Calculated properties

* NaAlAsH in P63mc, no. 186: PBEsol mean electron effective mass 0.33 electron masses
* rubidium dibromoiodate in R-3m, no. 166: AM05 mean electron effective mass 0.86 electron masses